formula	symmetry	case	theory	remark	result
Tb4Fe2Ni2C4H	P42/mmc, tetragonal	-	DFT-r2SCAN	4f levels left out	calculated VBM–CBM gap 0.00 eV
Cr2(OH)3Cl3	Cm	-	r2SCAN+U	the magnetic order is undecided	magnetization M 0.55 μ_B/atom
Mn7V2Nb3	P4/mmm, tetragonal	-	DFT-r2SCAN	-	theoretical density 7.09 g/cm³; atomization energy per atom 4.33 eV atom⁻¹; total DOS at the Fermi energy 0.41 per eV per atom
Rh2FeCuO5	P-6m2, hexagonal	-	LDA+U	-	spin-spiral rotation angle per unit length (generalized Bloch theorem) 771 ° per nm
CoSmSi2(061) surface	Cmcm, orthorhombic	without spin polarization	DFT-r2SCAN	-	work function 3.87 eV
SnHgLi2Se4	Pmn21, orthorhombic	-	r2SCAN+rVV10	-	modulus of elasticity in shear 13 GPa; Young's modulus (Y) 34 GPa
half-Heusler LiMgBi	F-43m	-	DFT-r2SCAN	-	volume per atom 25.8 Å³ per atom
Nb2SrBa2As4	Pmn21, orthorhombic	-	DFT-r2SCAN	-	heat of formation -1.01 eV atom⁻¹